{"formula": "ScCuSnS3", "sg": "P21/m, no. 11", "case": "fixed YCuSnS3 cell", "xc": "r²SCAN", "calculated minimum direct energy gap [eV]": 1.392}
{"formula": "Cs3KLi2P2", "sg": "Pm", "case": "+3.38% shear strain between [001] and [010]", "xc": "BEEF-vdW", "calculated band gap [eV]": 0.99}
{"formula": "CdGe2O5", "sg": "C2/c, no. 15", "xc": "r²SCAN", "static relative permittivity": 12.1}
{"formula": "W4Ti3", "sg": "R3m, no. 160", "xc": "r²SCAN+D3(BJ)-ATM+SOC", "V/N [Å³/atom]": 15.9}
{"formula": "Ru2CoAl4", "sg": "R-3m", "case": "+2% uniaxial strain along [11-20]", "xc": "SOGGA", "density of electronic states g(E) within roughly 0.2 eV on either side of the Fermi level [states/eV per atom]": 0.514, "strain-induced change in total energy [meV per atom]": 3.576, "uniaxial stress (+ tensile, − compressive) [GPa]": 4.216}
{"formula": "Mg3TlN", "sg": "Pm-3m, no. 221", "xc": "PBEsol", "density of electronic states g(E) within roughly 0.2 eV on either side of the Fermi level [states/eV per atom]": 0.291, "G_H [GPa]": 45.31, "polycrystalline Young's modulus (Hill) [GPa]": 112.9, "second-order elastic constant C11 [GPa]": 115.7, "second-order elastic constant C12 [GPa]": 53.48, "second-order elastic constant C44 [GPa]": 58.33}
{"formula": "Ru2PtGa4", "sg": "I4/mmm, no. 139", "xc": "HSE06", "second-order elastic constant C33 [GPa]": 287.8, "second-order elastic constant C44 [GPa]": 88.99, "ν_VRH": 0.302, "longitudinal sound velocity v_l (polycrystalline) [km s⁻¹]": 5.271, "transverse elastic wave velocity in the polycrystal [km s⁻¹]": 2.805, "Debye temperature derived from elastic moduli [K]": 377.1}
{"formula": "B2 CoFe", "sg": "Pm-3m, no. 221", "case": "-1% biaxial strain parallel to (111)", "xc": "mTASK", "magnetization M [μ_B/atom]": 2.47, "experiment": "unstrained CoFe (ordered CsCl type, Pm-3m): saturation moment per atom = 2.5 μB (298 K, atomically ordered, approximate value)"}
{"formula": "TiZr3Nb2N6", "sg": "P-6m2, no. 187", "xc": "HSE06", "calculated band gap [eV]": 0.00}
{"formula": "InGa5P6", "sg": "R3, no. 146", "xc": "HSE06", "lowest ω_opt(Γ) (< 0 if imaginary) [cm-1]": 74.70}
{"formula": "B27 titanium monosilicide", "xc": "SevenNet-l3i5 (machine-learned potential)", "lowest ω_opt(Γ) (< 0 if imaginary) [cm-1]": 156.8}
{"formula": "KNaTa2O6", "sg": "Fm-3m", "xc": "r²SCAN", "V/N [Å³/atom]": 12.5}
{"formula": "Na4BaSb2", "sg": "R-3m, no. 166", "case": "fixed Na4BaAs2 cell", "xc": "HSE06", "mean NN distance [Å]": 3.040, "avg. NN distance at the Sb site (10 neighbors) [Å]": 3.223}
{"formula": "Pb3Sn2S4Se", "sg": "R3m, no. 160", "case": "-0.8% biaxial strain parallel to (0001)", "xc": "PBEsol", "V/N [Å³/atom]": 25.1}
{"formula": "RbReCl6", "sg": "R-3, no. 148", "case": "fixed CsReCl6 cell", "xc": "r²SCAN", "density of electronic states g(E) within roughly 0.2 eV on either side of the Fermi level [states/eV per atom]": 0.555, "spin polarization P close to the Fermi level [%]": 100, "largest atomic spin magnetic moment [μB]": 1.415}
{"formula": "Pb2SnSSe2", "sg": "Imm2", "xc": "HSE06", "calculated band gap [eV]": 0.37}